Calculated properties

* WSSe, two-dimensional crystal, both in-plane lattice constants changed by -2%: PBE+SOC strain energy E$_s$ 12.79 meV atom⁻¹, avg. in-plane σ$_{2D}$ (tension > 0) -3.450 N/m
* In5Sb3As2 (I-4m2), -0.75% biaxial strain in the (001) plane: PET-OMat-S (machine-learned potential) strain energy E$_s$ 0.696 meV atom⁻¹, average in-plane stress (tensile positive) -0.444 GPa
* AlGa$_2$P$_2$As (#156), +1% uniaxial deformation along [1$\bar{1}$00]: DFT (PBEsol) strain energy E$_s$ 0.778 meV atom⁻¹, stress along the uniaxial loading direction (positive for tension) 1.256 GPa
* AgNiY$_2$Mg (#65), +1.5% isotropic strain within the (100) plane: PET-OMat-S (machine-learned potential) strain energy E$_s$ 2.803 meV atom⁻¹, average in-plane stress (tensile positive) 1.311 GPa
* ReMn5Pt2 (Amm2), -0.8% uniaxial strain along [001]: DFT (PBEsol) strain energy E$_s$ 1.111 meV atom⁻¹, stress along the uniaxial loading direction (positive for tension) -3.350 GPa
* NdGeSi (#74), ε$_{biax}$ = -4.5% in the (001) plane, all other strains zero: PET-OMat-S (machine-learned potential) (remark: doubtful: it relaxed to a cell whose proportions differ from the given one's by over 8%) strain energy E$_s$ 47.64 meV atom⁻¹, average in-plane stress (tensile positive) -8.758 GPa
* NbTaO$_5$ (#10), +1.5% isotropic strain within the (001) plane: DFT (PBE) strain energy E$_s$ 0.977 meV atom⁻¹, average in-plane stress (tensile positive) 0.801 GPa
* cinnabar-type HgSe (#154), +0.5% isotropic strain within the (0001) plane: SevenNet-l3i5+D3(BJ) (machine-learned potential) strain energy E$_s$ 0.135 meV atom⁻¹, average in-plane stress (tensile positive) 0.166 GPa
* TiSi$_2$C$_3$ (#119), +1% isotropic strain within the (001) plane: r2SCAN meta-GGA strain energy E$_s$ 2.486 meV atom⁻¹, average in-plane stress (tensile positive) 3.488 GPa
* ZnMg$_3$O$_4$ (#25), +1.5% isotropic strain within the (010) plane: DFT (PBEsol) strain energy E$_s$ 3.527 meV atom⁻¹, average in-plane stress (tensile positive) 3.468 GPa
* Au$_3$K$_3$Sb$_2$ (#166), +0.75% uniaxial deformation along [0001]: DFT (PBE) strain energy E$_s$ 0.164 meV atom⁻¹, stress along the uniaxial loading direction (positive for tension) 0.223 GPa
* Ca₂SeSO₆ (Pmn2₁, no. 31), ε_biax = +3.6% in the (001) plane: PET-OMat-S+D3(BJ) (machine-learned potential) strain energy E$_s$ 6.712 meV atom⁻¹, average in-plane stress (tensile positive) 2.112 GPa
* BP (#194), -0.5% uniaxial deformation along [1$\bar{1}$00]: GFN1-xTB (tight binding) strain energy E$_s$ 0.436 meV atom⁻¹, stress along the uniaxial loading direction (positive for tension) -1.788 GPa
* Al$_2$Sc$_3$N$_5$ (#166), uniaxial [11$\bar{2}$0] strain of +1.5%, laterally clamped: PET-OMat-S (machine-learned potential) strain energy E$_s$ 3.024 meV atom⁻¹, stress along the uniaxial loading direction (positive for tension) 6.073 GPa
* zinc-blende ZnS (F-43m), +4.5% shear strain between [110] and [001]: DFT (PBEsol) strain energy E$_s$ 5.909 meV atom⁻¹, shear stress 2.178 GPa
* SnZrBa$_2$O$_6$ (#123), -1.2% isotropic strain within the (110) plane: rigid-ion Morse (force field) strain energy E$_s$ 4.787 meV atom⁻¹, average in-plane stress (tensile positive) -4.554 GPa
* Mo$_4$S$_6$TeSe, two-dimensional crystal, both in-plane lattice constants changed by -1.5%: PET-MAD-S 1.6 (machine-learned potential) strain energy E$_s$ 6.233 meV atom⁻¹, avg. in-plane σ$_{2D}$ (tension > 0) -2.279 N/m
* Sn$_4$Cu$_3$Au (#12), +0.8% isotropic strain within the (001) plane: CHGNet 0.3.0 (machine-learned potential) strain energy E$_s$ 0.280 meV atom⁻¹, average in-plane stress (tensile positive) 0.332 GPa
* ZnMg$_2$O$_3$ (#139), -0.75% isotropic strain within the (001) plane: DFT-LDA strain energy E$_s$ 1.071 meV atom⁻¹, average in-plane stress (tensile positive) -2.501 GPa
* Al$_4$Sb$_3$P (#215), uniaxial [111] strain of +3%, laterally clamped: MACE-MPA-0 (machine-learned potential) strain energy E$_s$ 7.795 meV atom⁻¹, stress along the uniaxial loading direction (positive for tension) 2.972 GPa
* t-NbLaO$_4$, +0.5% isotropic strain within the (001) plane: DFT (PBE) strain energy E$_s$ 0.494 meV atom⁻¹, average in-plane stress (tensile positive) 1.091 GPa
* SnCdNa$_2$Se$_4$ (#12), ε$_{biax}$ = -2.25% in the (010) plane, all other strains zero: DFT (PBEsol) strain energy E$_s$ 7.926 meV atom⁻¹, average in-plane stress (tensile positive) -2.384 GPa
* TiPO$_4$ (#63), ε$_{biax}$ = +1% in the (010) plane, all other strains zero: DFT (PBEsol) strain energy E$_s$ 1.811 meV atom⁻¹, average in-plane stress (tensile positive) 3.175 GPa
* Al$_3$GaZn$_2$O$_8$ (#8), uniaxial [001] strain of -3%, laterally clamped: DFT (PBE) strain energy E$_s$ 8.815 meV atom⁻¹, stress along the uniaxial loading direction (positive for tension) -8.848 GPa
* MoVN$_2$ (#156), -1% isotropic strain within the (0001) plane: MACE-MPA-0 (machine-learned potential) strain energy E$_s$ 3.861 meV atom⁻¹, average in-plane stress (tensile positive) -6.675 GPa
* MoSeTe (#164), +1% isotropic strain within the (0001) plane: PBE+D3(BJ) strain energy E$_s$ 2.343 meV atom⁻¹, average in-plane stress (tensile positive) 1.790 GPa
* Mo$_2$ScCsO$_8$ (#164), +1% uniaxial deformation along [1$\bar{1}$00]: DFT (PBE) strain energy E$_s$ 0.383 meV atom⁻¹, stress along the uniaxial loading direction (positive for tension) 0.615 GPa
* AlGaN$_2$ (#156), -1% uniaxial deformation along [1$\bar{1}$00]: DFT (PBEsol) strain energy E$_s$ 1.069 meV atom⁻¹, stress along the uniaxial loading direction (positive for tension) -3.034 GPa
* Sn$_2$TiZrS$_8$, two-dimensional crystal, both in-plane lattice constants changed by +1%: DFT (PBE) strain energy E$_s$ 1.737 meV atom⁻¹, avg. in-plane σ$_{2D}$ (tension > 0) 0.783 N/m
* HfZrSe2Te2, sheet, +3% biaxial strain in its plane: CHGNet 0.3.0 (machine-learned potential) strain energy E$_s$ 5.650 meV atom⁻¹, avg. in-plane σ$_{2D}$ (tension > 0) 0.679 N/m
* face-centered cubic Ni, ε$_{biax}$ = +1.5% in the (111) plane, all other strains zero: MACE-MPA-0 (machine-learned potential) strain energy E$_s$ 7.547 meV atom⁻¹, average in-plane stress (tensile positive) 7.065 GPa
* Al$_4$TaTi (#74), -1.5% uniaxial deformation along [010]: MACE-MPA-0 (machine-learned potential) strain energy E$_s$ 1.322 meV atom⁻¹, stress along the uniaxial loading direction (positive for tension) -1.762 GPa